Crystal  System  Functional  Remark  Result
gas-phase reaction TaCl4(StBu) → TaCl4(SH) + Me2C=CH2  -  ωB97M(2)//PBE0-D3(BJ)  not checked against measurements  reaction enthalpy at 298 K 76.4 kJ/mol
β-Si3N4  phosphorus substitutional on silicon complexed with a titanium substitutional on silicon (P(Si)–Ti(Si)), charge state +1, C1 symmetry  HSE06 at r²SCAN's lattice  -  mean distance from P to 4 N neighbours (for the defect's P) 1.648 Å
clean (110) facet of Mo  reaction GaCl3 → GaCl2* + Cl* at a full inhibitor layer of (dimethylamino)trimethylsilane (bound by SiMe3(NMe2) → SiC5H14N* + ½ H2; 2.0 per nm²), at a gas pressure of 10 Pa, in a 1.54 nm² simulation cell  transition-state theory on rev-vdW-DF2//r²SCAN+rVV10  not checked against measurements; a lower path may exist; from a constrained structure, not a true saddle; other bonds change too; the inhibitors move aside, over an unknown barrier; the top may be a constrained point on the way into the layer; with estimated vibrations  log10 of the net rate per site in s⁻¹, ignoring competing reactions (150 °C) -7.8; log10 of the net rate per site in s⁻¹, ignoring competing reactions (250 °C) -3.8; log10 of the net rate per site in s⁻¹, ignoring competing reactions (350 °C) -1.0
low quartz (SiO2)  copper substitutional on silicon (Cu(Si)), charge -2, spin 1/2, about C2 symmetry, nucleus: Si with 4 O at 1.55 to 1.65 Å, 3.12 Å from the atom with the most spin, mean of 2 alike  DD-PBE0 on HSE06 geometries  -  net spin on the atom (in its Voronoi cell) 0.002 electrons
the reaction CCHCHCHCHC* → CCHCHCCHC* + H* on Rh(111)  -  harmonic transition-state theory on optB88-vdW//rev-vdW-DF2  the same calculation in rev-vdW-DF2 missed its lab check on barriers  log10 of the forward rate constant in s⁻¹ (200 °C) 5.6; log10 of the forward rate constant in s⁻¹ (300 °C) 7.1; log10 of the forward rate constant in s⁻¹ (400 °C) 8.1; log10 of the backward rate constant in s⁻¹ (300 °C, per site at unit coverages) 8.0
amorphous oxide with a metal composition of In:Ga:Zn = 10:1:1  O atom (bonded to 4 In; 3.14 Å from the defect) at an O vacancy (charge +2; the missing O was bonded to 4 In; nearest metals In at 2.3 Å, In at 2.4 Å, In at 2.4 Å, In at 2.8 Å and In at 3.4 Å)  HSE06 on r²SCAN geometries  such values missed their lab check; a learned potential made the glass  quadrupole coupling C_Q of ¹⁷O -2.20 MHz
Si  tellurium–vacancy pair (Te(Si)–Va(Si)), charge -1, spin 1/2, about Cs symmetry, nucleus: Si with 4 Si at 2.36 Å, 4.0 Å from the atom with the most spin, mean of 2 alike  hybrid DFT (HSE06)  the isotropic part lacks core polarization  principal ²⁹Si hyperfine value (smallest in size) -9.14 MHz; principal ²⁹Si hyperfine value (middle in size) -9.32 MHz; principal ²⁹Si hyperfine value (largest in size) -15.0 MHz
the gas-phase dissociative ionization e⁻ + ZnMeBr → ZnBr⁺ + CH3 + 2 e⁻  -  B2GP-PLYP-D3(BJ)//ωB97X-D3(BJ)  not checked against measurements  thermochemical threshold energy at 0 K 11.74 eV
Cu_6/NH-TiN(111) (full NH layer on the next N sites)  most stable configuration found, no reaction with the surface  r²SCAN+rVV10  this method missed its lab check; an idealized termination  binding energy per atom against isolated adatoms (positive if bound) 0.47 eV; energy to detach one atom as an isolated adatom 0.71 eV; energy per atom relative to the bulk metal 1.58 eV; binding energy per atom against free atoms (positive if bound) 2.55 eV; energy to split into adsorbed clusters of 4 and 2 atoms 1.42 eV; energy to split into adsorbed clusters of 3 and 3 atoms 0.79 eV
OH/H-terminated Ge(100)-(2×1) (one of each per dimer, all OH on the same side of the dimer row)  band of the antisymmetric N-C stretch of CH3 bonded to N (mixed with the skeletal bend at Hf bonded to three N and O; 3 modes per cell) at the reacting site after the step O-H* + Hf(NMe2)4 → O-Hf(NMe2)3* + HNMe2, 1.3 nm² per periodic cell  rev-vdW-DF2  not checked against measurements; the product may have lower forms  infrared intensity (per cell, field normal to the surface) 53 km/mol
clean α-Al2O3(0001) surface  F atom (bonded to C; one of 2 alike) of intact adsorbed CF3COOH, 0.73 nm⁻² coverage  r²SCAN ΔSCF on r²SCAN+rVV10 geometries  not checked against measurements; at best metastable, as a reacted form is lower; a bond of the surface opens  core-level F 1s binding-energy shift (relative to F bonded to C in gaseous CF3COOH) -0.83 eV; initial-state part of the F 1s shift (relative to F bonded to C in gaseous CF3COOH) 0.06 eV; final-state (screening) part of the F 1s shift (relative to F bonded to C in gaseous CF3COOH) -0.89 eV
As_Se defect in a free-standing 1T-ZrSe2 monolayer  -  r²SCAN+rVV10  -  most stable charge with Fermi level in mid gap -1 e